Computed values

Compound  Space group  Case  Method  n-type Seebeck coefficient S (10¹⁹ cm⁻³, 600 K, CRTA) [uV/K]  CRTA Seebeck coefficient α at nh = 10¹⁹ cm⁻³ and T = 600 K [uV/K]
AuK2Sb  Cmcm  temperature: 600, doping: 19  a constant relaxation time in PBEsol  -283  520